Task: estimate the revPBE0 result for germanium-III ((100)-plane biaxial strain: -1.5%).
Answer: calculated min. direct gap 1.676 eV and median optical transition energy E_med 3.640 eV

Task: estimate the hybrid DFT (HSE06) result for Mg₆S₃SeTe₂ [Cm].
Answer: calculated min. direct gap 2.682 eV

Task: estimate the HSE12s result for La₂ZnPtO₆ [C2/m].
Answer: calculated min. direct gap 3.782 eV

Q: What does DFT (PBEsol) give for HgGa₄As₄S [R3m] ((101̄0)-plane biaxial strain: -2.4%)?
A: The calculated min. direct gap is 0.328 eV.

Task: estimate the DFT (r2SCAN) result for CaTiPb₂O₆ [F4̄3m] (same cell size and shape as SrTiPb₂O₆).
Answer: calculated min. direct gap 2.253 eV

Q: What does PBEsol0 give for C7H3F2P [P21/m]?
A: The calculated min. direct gap is 4.388 eV.

Q: What does HSEsol give for CsRb2PO4 [I-42m]?
A: The calculated min. direct gap is 5.192 eV.

Q: What does hybrid DFT (HSE06) give for Ge₄SnSTe₂Se₂ [C2/m]?
A: The calculated min. direct gap is 0.499 eV.

Task: estimate the GW (G0W0 from HSE06) result for Rb₂HgSe₂ [C2/m] (same cell size and shape as Cs₂HgSe₂).
Answer: calculated min. direct gap 3.388 eV

Q: What does rVV10 give for C₄H₅BrN₂O [P1̄] (P = 3 GPa)?
A: The calculated min. direct gap is 3.269 eV.

Task: estimate the r2SCAN+rVV10 result for phenanthrene (C₁₄H₁₀) (P = 1 GPa).
Answer: calculated min. direct gap 2.952 eV

Q: What does DFT (r2SCAN) give for Ga₄AlP₅ [R3m]?
A: The calculated min. direct gap is 2.187 eV.

Q: What does hybrid DFT (HSE06) give for Cd₂Mg₃S₃Se₂ [Imm2] ((010)-plane biaxial strain: +1.6%)?
A: The calculated min. direct gap is 2.848 eV.

Task: estimate the non-SCC DFTB+LJ (tight binding) result for C₂₄H₂₀O₄ [P2₁/c].
Answer: calculated min. direct gap 0.824 eV

Task: estimate the GW (G0W0 from r2SCAN) result for MgGaAlSe₂TeS [P1].
Answer: calculated min. direct gap 3.364 eV

Task: estimate the HSE06+D3(BJ) result for ScInS3 [Cmc21].
Answer: calculated min. direct gap 2.810 eV and median optical transition energy E_med 6.235 eV